Crystal; System; Theory; Remark; E_ads for reactive adsorption from the gas phase (negative if exothermic) [eV]
HNEt2 adsorbed on α-cristobalite SiO2(101) with 4.9 single silanols per nm²; coverage 0.61 per nm², reacted: C4H12N (with H from the surface, unbound); RPBE-D3//r²SCAN+rVV10; "the same calculation in r2SCAN+rVV10 missed its lab check; other products may be lower"; -1.04